formula & symmetry & case & method & remark & result \\
\hline
hydroxylated α-cristobalite SiO$_2$(101) (single silanols, 4.9 OH/nm²) & - & band of the Si-O stretch of O bonded to Hf and Si (mixed with the Hf-O stretch of O bonded to Hf and Si; one mode per cell) at the reacting site after the step O-HfCl3* + H2O2 → O-HfCl2(OOH)* + HCl (earlier: HfCl4 binds at O-H and loses Cl as HCl), computational cell 1.6 nm² in area & GGA-PBEsol & not checked against measurements; the product may have lower forms; rough, from few k-points & infrared intensity (per cell, summed over both in-plane directions) 310 km/mol \\
NO adsorbed on fluorinated rutile SnO2(110), with 4.7 terminal F and 4.7 bridging F per nm² & - & coverage 0.78 per nm², intact & r2SCAN+rVV10 & the gap nearly closes, so it's sensitive to the cell and method & net Bader charge on the adsorbate 0.48 e; vacuum level shift on adsorption -1.71 eV; magnitude of the adsorbate's Hirshfeld spin moment 0.42 μB \\
alpha-GaN & - & As$_{\mathrm{N}}$–Fe$_{\mathrm{Ga}}$, charge +1, spin 2, about C3v symmetry, nucleus: Ga with 3 N at 1.92 to 1.93 Å and 1 As at 2.32 Å, 3.83 Å from the atom with the most spin, mean of 3 alike & HSE & may be spin-contaminated; the isotropic part lacks core polarization & isotropic ⁶⁹Ga hyperfine coupling a 8.23 MHz; axial ⁶⁹Ga hyperfine coupling b (A∥ = a + 2b) 0.79 MHz \\
amorphous In-Ga-Zn-O (In:Ga:Zn = 3:1:1) & - & In atom (with a share of the trapped electrons; neighbours O at 2.16, 2.17 and 2.22 Å; nearest metal In at 3.04 Å; 2.89 Å from the defect) at interstitial H (charge -1; as a hydroxyl; nearest metals Ga at 2.4 Å, Zn at 2.5 Å, In at 2.6 Å, In at 2.8 Å and In at 2.9 Å) & r2SCAN ΔSCF & not checked against measurements; a learned potential made the glass; it may ionize in a larger cell; metals trap two of the electrons, and in HSE06 such forms are almost never as stable as charge +1; includes a lasting rearrangement of the glass; without the cell's charged background, about 0.2 eV higher per unit of positive charge & core-level In 3d binding-energy shift (relative to its element's mean in the defect-free film) -0.39 eV \\
Ruddlesden-Popper Sr5Ti4O13 with 4 Ca for Sr in 2 formula units & - & lowest arrangement found, stress-free, space group C2221 & r2SCAN+rVV10 & not checked against measurements & largest displacement of O from its ideal site 0.45 Å \\
the aqueous cleavage of the Ge-O bond of Ge(OH)3-OGe(OH)3 (a cluster model of GeO2) by water & - & 6 further explicit waters, in pure water, associative path & LC-ωPBE-D3(BJ)/SMD//B3LYP-D4 & this method missed its lab check & Gibbs energy of the product complex relative to the separated reactants (25 °C) 11.4 kJ/mol \\
reaction Sc(MeCp)3* → Sc(cyclo[C(CH2)CHCHCHCH])(MeCp)2* + H* on Sc/Si-terminated ScSi(010) (axes c < a < b) & - & - & optB88-vdW//rev-vdW-DF2 & the same calculation in rev-vdW-DF2 missed its lab check & energy of the transition state relative to the gas-phase reactant -1.17 eV \\
monoclinic HfO$_2$(-111) with hydroxyl coverages of 2.3 OH/nm² (terminal) and 2.3 OH/nm² (bridging) & - & reaction O-H* + Cu(hfac)2 → O-Cu(hfac)* + Hhfac (first ligand exchange), slab model with a 1.31 nm² lateral cell & RPBE//r2SCAN+rVV10 & not checked against measurements; a bond of the adsorbed molecule has already changed & adsorption energy before reaction (negative if bound) 0.83 eV \\
MgZnO2 & Pmc21 & Ru on Mg's site, an ordered alloy & HSE & - & distance from the Ru atom to its nearest neighbour, O (charge +3) 1.77 Å; displacement of the Ru atom from the lattice site (charge +3) 0.36 Å; distance from the Ru atom to its nearest neighbour, O (charge +2) 1.87 Å; displacement of the Ru atom from the lattice site (charge +2) 0.29 Å; distance from the Ru atom to its nearest neighbour, O (charge +1) 2.04 Å; displacement of the Ru atom from the lattice site (charge +1) 0.01 Å \\
cubic magnesium zinc selenide MgZn$_3$Se$_4$ & P-43m, #215 & Cu$_{\mathrm{Mg}}$, atomically ordered alloy & r2SCAN with HSE06 band edges & such peaks were too low in GaN; this method missed its lab check on levels & emission peak if radiative (electron capture at charge 0) 1.41 eV \\
Si$_2$H$_6$ adsorbed on the silicon-terminated (112) face of tetragonal MoSi$_2$ already covered with 14.5 fluorine atoms per square nanometer & - & slab area 1.24 × 10⁻¹⁴ cm² per cell & optB88-vdW//rev-vdW-DF2 & the same calculation in rev-vdW-DF2 missed its lab check on clean surfaces; the surface itself rearranges; the layer rearranges into a lower form than its reference; may include a further rebuilding of the surface & adsorption energy (negative if bound) -0.62 eV; change in adsorption energy from the clean surface (positive if weaker) -0.16 eV \\
bixbyite Y$_2$O$_3$ & - & Ge$_{\mathrm{Y}}$–Ge$_{\mathrm{Y}}$, ground-state structure at each charge state q & r²SCAN & not checked against measurements & relaxation volume (charge 0) -5.9 Å³; slope of the formation energy with tensile biaxial strain in the (001) plane (charge 0, minimum over orientations) 26 meV/%; slope of the formation energy with tensile biaxial strain in the (001) plane (charge 0, maximum over orientations) 75 meV/%; slope of the formation energy with tensile strain under uniaxial stress along [110] (charge 0, minimum over orientations) -5 meV/%; slope of the formation energy with tensile strain under uniaxial stress along [110] (charge 0, maximum over orientations) 55 meV/% \\
a single Cl adatom on Mg(0001) & - & - & r2SCAN+rVV10 & not checked against measurements & adsorption energy from the free atom (negative if bound) -4.247 eV \\
gaseous TaO(NH2) & - & name: amidooxotantalum & binary-encounter-Bethe (BEB) theory on G0W0 levels//ωB97X-D3(BJ) & not checked against measurements; spin-contaminated & total electron-impact ionization cross section at 50 eV 9.72 Å²; total electron-impact ionization cross section at 70 eV 10.1 Å²; total electron-impact ionization cross section at 100 eV 9.73 Å²; total electron-impact ionization cross section at 200 eV 7.74 Å²; total electron-impact ionization cross section at 500 eV 4.59 Å²; total electron-impact ionization cross section at 1000 eV 2.80 Å² \\
(0001)-oriented hexagonal La$_2$O$_3$ with a hydroxylated surface carrying 10.0 OH sites per nm² & - & Zr atom (in C9H24N3Zr; bonded to 3 N, and to 2 O of the surface) of the adsorbed product of the step O-H* + Zr(NEtMe)4 → O-Zr(NEtMe)3* + HNEtMe, adsorbed at an areal density of 0.83/nm² & r2SCAN ΔSCF on r2SCAN+rVV10 geometries & not checked against measurements; one of several forms of this termination; the surface is metastable, as it has a lower form; the product may have lower forms; less sure for a transition metal in a compound & initial-state part of the Zr 3d5/2 shift (relative to Zr bonded to 4 N in gaseous Zr(NEtMe)4) -0.48 eV \\
amorphous Si2N2O with 1.7 NH2, 3.4 OH and 3.4 NH per nm² & - & recoil ejection of H from the surface, kick along the outward normal to the H atom, which has 1 H-N bond to the surface and is outermost, 1.18 nm² cell at 0 K & PBEsol on r2SCAN geometries & not checked against measurements; a learned potential made the glass & frozen-atom removal energy (to take neutral H far away with every atom frozen) 5.35 eV \\
amorphous In-Ga-Zn oxide (In:Ga:Zn = 1:4:1) & - & O atom (neighbours Ga at 1.89 Å (which has 5 O), Ga at 1.94 Å (6 O), In at 2.10 Å (6 O)), defect-free, quenched sample 4, 1 eV broadening, energy scale calibrated to ZnO's measured peak & r2SCAN with half a core hole & not checked against measurements; a learned potential made the glass & peak cross-section of the O K-edge absorption (1st of 3 peaks) 0.95 Mb; peak cross-section of the O K-edge absorption (2nd of 3 peaks) 1.06 Mb; peak cross-section of the O K-edge absorption (3rd of 3 peaks) 0.91 Mb \\
amorphous In-Ga-Zn oxide (In:Ga:Zn = 2:1:3) & - & O atom (bonded to 2 In and 2 Zn; 3.69 Å from the defect) at interstitial H (charge +1; as a hydroxyl; nearest metals Zn at 2.4 Å, Ga at 2.4 Å, In at 2.4 Å, Zn at 2.6 Å and In at 2.7 Å) & r²SCAN & not checked against measurements; a learned potential made the glass; includes a lasting rearrangement of the glass; without the cell's charged background, about 0.2 eV higher per unit of positive charge; with the core hole its sign may differ & initial-state O 1s binding-energy shift (relative to its element's mean in the defect-free film) -0.39 eV; initial-state O 1s binding-energy shift (relative to the same atom without the defect) -0.14 eV \\
a-InZnO (In:Zn = 5:1) & - & 10 O atoms (those within 4 Å of the defect) at an O vacancy holding one H (charge +1; as H on metal; the missing O was bonded to 4 In; nearest metals In at 2.1 Å, In at 2.2 Å, In at 2.2 Å, In at 2.4 Å and In at 3.8 Å) & r²SCAN & not checked against measurements; a learned potential made the glass; includes a lasting rearrangement of the glass; without the cell's charged background, about 0.2 eV higher per unit of positive charge & mean initial-state O 1s binding-energy shift (relative to the same atoms without the defect) 0.05 eV \\
amorphous In-Ga-Zn-O (In:Ga:Zn = 2:1:1) & - & O atom (of a hydroxyl; neighbours Zn at 2.02 Å (which has 4 O), In at 2.11 Å (6 O); H at 0.973 Å; 0.97 Å from the defect) at interstitial H (charge -1; as a hydroxyl; nearest metals Zn at 2.6 Å, Ga at 2.7 Å, In at 2.7 Å, In at 2.7 Å and Zn at 3.1 Å) & LAK on r2SCAN geometries & such values missed their lab check; a learned potential made the glass; it may ionize in a larger cell; metals trap two of the electrons, and in HSE06 such forms are almost never as stable as charge +1; the sign means little, as η is near 1 & quadrupole coupling C_Q of ¹⁷O -6.41 MHz; field-gradient asymmetry η 0.92 \\
Ta2C & P-3m1 & K migration by the vacancy mechanism, on Ta's site, paired with a vacancy of Ta & r²SCAN & - & magnetic moment of K (in the lowest state) 0 μB; relaxation volume (in the lowest state) 4.0 Å³; shortest K-C distance (in the lowest state) 2.74 Å; shortest K-Ta distance (in the lowest state) 2.80 Å \\
acid hydrolysis of the Si–N bond in the silicon nitride cluster model SiF$_3$-NHSiH$_3$ by H$_3$O⁺ in aqueous solution & - & microsolvated by 6 extra waters, 1 mol/L etchant, associative route & ωB97M-V/SMD//B3LYP-D4 & this method missed its lab check; ωB97M-V's Si-N barriers are far below those from measured etch rates & Gibbs energy barrier at 25 °C (largest rise from the reactants or any minimum reached first) 35.5 kJ/mol; log10 of the Eyring rate per bond in s⁻¹ (25 °C, 1 mol/L of etchant) 6.6; log10 of the second-order Eyring rate constant per bond in L mol⁻¹ s⁻¹ (25 °C, dilute limit) 6.6 \\
complexation reaction [La(C$_6$H$_4$O$_2$)(H$_2$O)$_7$]⁺ + C$_6$H$_4$O$_2$²⁻ → [La(C$_6$H$_4$O$_2$)$_2$(H$_2$O)$_5$]⁻ + 2 H$_2$O in water & - & ligand, in any protonation state: catecholate & PBE0-D3(BJ)/SMD//B3LYP-D4 with no outer waters & the same calculation in ωB97M-V/SMD missed its lab check; the method's mean absolute error on like measurements is 10.0 log units & log10 of the binding constant at 25 °C 15.5 \\
gaseous Co(SiH3)(CO)4 & - & name: tetracarbonyl(silyl)cobalt & binary-encounter-Bethe (BEB) theory on G0W0 levels//ωB97X-D3(BJ) & not checked against measurements & peak total electron-impact ionization cross section 19.2 Å²; electron energy at the peak of the ionization cross section 94 eV \\
zinc-blende InP & - & Nb$_{\mathrm{In}}$, total magnetization (μB): 0 for q = +2, 1 for q = +1 & HISS & such values missed their lab check & vertical emission energy if radiative (electron capture at charge +2) 1.33 eV; vertical photoionization energy (hole release from charge +2) 0.40 eV \\
dissociation of gaseous C$_2$F$_5$CH$_2$OH into C$_2$F$_5$ and CH$_2$OH & - & parent molecule: 2,2,3,3,3-pentafluoro-1-propanol & CCSD(T)//ωB97X-D3(BJ) & not checked against measurements & bond dissociation energy at 0 K 3.98 eV \\
reaction SiI$_3$OCH(CH$_3$)$_2$* → CH$_3$CH(CH$_3$)O* + SiI$_3$* on Si/Ti-terminated C54-TiSi$_2$(131) (axes a < b < c) & - & - & harmonic transition-state theory on optB88-vdW//rev-vdW-DF2 & the same calculation in rev-vdW-DF2 missed its lab check on barriers; an adsorbate has partly split; it probably has a faster way to split & log10 of the forward rate constant in s⁻¹ (200 °C) 8.1; log10 of the forward rate constant in s⁻¹ (300 °C) 9.0; log10 of the forward rate constant in s⁻¹ (400 °C) 9.7 \\
cubic GaAs & - & Ti$_{\mathrm{Ga}}$, charge -1, spin 1, about Td symmetry, nucleus: Ti with 4 As at 2.54 Å, part of the defect and with the most spin & HSE & transition-metal guests' couplings missed their lab check; much of the isotropic part may be the PAW potential's error; the orbital term is left out, and may be large & principal ⁴⁷Ti hyperfine value (smallest in size) 22.9 MHz; principal ⁴⁷Ti hyperfine value (middle in size) 22.9 MHz; principal ⁴⁷Ti hyperfine value (largest in size) 22.9 MHz; core-polarization part of the isotropic ⁴⁷Ti hyperfine coupling 44.4 MHz \\
rhombohedral LaAlO3 & R-3c & Sr on La's site next to Sr on La's site, in its lowest form at each charge & HSE & the pair may not be bound; not checked against measurements & transition level above valence band (0/-2) 0.39 eV \\
pristine Ir(111) & - & band of the O-H stretch of weakly hydrogen-bonded OH bonded to two Ir (one mode per cell) at the reacting site after the step H2O → OH* + H* (H2O dissociates at a bond to H), computational cell 1.0 nm² in area & rev-vdW-DF2 & the product may have lower forms & mean length of the stretching bonds 0.985 Å \\
Zn at the Ir(111)/3C-SiC(111) coincidence interface with Si-terminated SiC & - & A = 0.77 nm² per solute, coincidence lattice of 4:3 surface meshes, azimuthal rotation 30°, SiC strained by 1.9% and 1.9% & GGA-PBEsol & not checked against measurements; an idealized interface, with no sites tried inside the SiC & segregation energy from a substitutional site in bulk Ir (negative if bound) (most stable site) -0.48 eV \\
surface reaction SiH$_3$Cl_ad → SiH$_2$Cl_ad + H_ad on Si-terminated Mo$_3$Si(110) in the presence of 17.7 coadsorbed F per nm² & - & slab area 1.35 × 10⁻¹⁴ cm² per cell & r2SCAN+rVV10//rev-vdW-DF2 & not checked against measurements; the surface itself rearranges & reaction energy (each species adsorbed separately) 1.77 eV \\